DFT results

Q: What does DFT (LDA) give for monoclinic HfSSe in P2, no. 3?
A: The incompressibility is 25 GPa.

Task: estimate the DFT (LDA) result for trigonal TiNbNi$_{2}$Cu$_{2}$ in P$\bar{3}$m1, no. 164 (on the lattice of TiNbNi2Zn2).
Answer: computed VBM–CBM gap 0.0 eV

Task: estimate the r²SCAN+rVV10 result for Mn2CrS6 in C2/m (remark: doubtful: it includes the strain energy of another functional's geometry).
Answer: ΔE$_{f}$ -0.8 eV per atom

Task: estimate the DFT-r2SCAN result for hexagonal NbNi$_{2}$ in P6$_{3}$/mmc, no. 194 (-2% biaxial strain in the (0001) plane).
Answer: volume per atom 12 A^3/atom

Q: What does r²SCANh give for tetragonal MgScAlTe$_{4}$ in I$\bar{4}$, no. 82 (-1% uniaxial strain along [110])?
A: The computed VBM–CBM gap is 2.2 eV.

Task: estimate the r²SCAN+D3(BJ) result for PtNO2F6 in Cmmm (+1.6% uniaxial strain along [010]).
Answer: net magnetization 0.1 μ_B/atom

Task: estimate the PET-MAD-S 1.6 (machine-learned potential) result for cubic MgTaCu$_{4}$ in F$\bar{4}$3m, no. 216 (+1.5% biaxial strain in the (001) plane).
Answer: strain energy E$_{s}$ 3.149 meV per atom and average in-plane stress (tensile positive) 2.457 GPa

Task: estimate the BLYP result for trigonal NaLiCuF$_{6}$ in P$\bar{3}$1c, no. 163 (remark: doubtful: the average over energy may be far from the value at the Fermi level itself, and can even change the other way).
Answer: DOS near E$_{F}$ (about ±0.4 eV) 0.346 states/eV per atom

Q: What does MS0 give for hexagonal WTa$_{3}$Te$_{8}$ in P$\bar{6}$m2, no. 187?
A: The DOS near E$_{F}$ (about ±0.4 eV) is 0.567 states/eV per atom.

Q: What does r²SCAN+D3(BJ) give for rhombohedral COSe in R3m, no. 160 (on the lattice of COS)?
A: The modulus of rigidity (Hill average) is 6.82 GPa, the E$_{VRH}$ is 17.44 GPa, the stiffness matrix element C11 is 18.95 GPa, the stiffness matrix element C12 is 8.12 GPa and the stiffness matrix element C13 is 3.65 GPa.

Task: estimate the DFT-r2SCAN result for SnGe3O8 in C2/m (+1% uniaxial strain along [100]).
Answer: harmonic mean of the directional hole effective masses 1.369 m_e, strain energy E$_{s}$ 0.493 meV per atom and uniaxial tensile stress (negative in compression) 1.811 GPa

Task: estimate the DFT (LDA) result for orthorhombic Fe$_{5}$CoPd$_{4}$ in Cmmm, no. 65.
Answer: DOS near E$_{F}$ (about ±0.2 eV) 0.796 states/eV per atom, spin polarisation near the Fermi level -60.72 % and largest atomic spin magnetic moment 2.908 μ_B

Q: What does r²SCAN+D3(BJ) give for triclinic C$_{9}$H$_{5}$N in P$\bar{1}$, no. 2 (+0.75% biaxial strain in the (001) plane)?
A: The lattice constant a is 3.786 angstrom, the lattice parameter b is 8.861 angstrom, the c-axis lattice parameter is 10.16 angstrom, the density is 1.286 g/cm^3, the average nearest-neighbor distance ⟨d$_{NN}$⟩ is 1.148 angstrom and the shortest center-to-vertex distance in the H coordination polyhedron is 1.081 angstrom.

Q: What does DFT-r2SCAN give for tetragonal Zr$_{2}$IrPd$_{3}$Si$_{4}$ in P$\bar{4}$m2, no. 115?
A: The ΔE$_{f}$ is -0.8 eV per atom.

Task: estimate the rev-vdW-DF2 result for trigonal Nb$_{3}$S$_{5}$Se in P3m1, no. 156 (on the lattice of Re3S5Se) (remark: doubtful: it relaxed to a cell whose proportions differ from the given one's by over 8%).
Answer: computed VBM–CBM gap 0.0 eV

Q: What does TM give for NiAuAg3In in P-6m2?
A: The DOS near E$_{F}$ (about ±0.2 eV) is 0.403 states/eV per atom.